Calculated properties

r²SCAN predicts that Ba2MoO5 (space group P2_1/c, No. 14) has a V/N of 19.7 Å³/atom. r2SCAN+rVV10 predicts that Bi7Ni2I4 (space group C2/m, No. 12) has a V/N of 34.9 Å³/atom. r²SCAN gives Hf2Ta5Ga (space group P4/mmm, No. 123) a V/N of 18.6 Å³/atom. r2SCAN+rVV10 predicts that ZrHCl (space group R-3m, No. 166) has a V/N of 15.2 Å³/atom.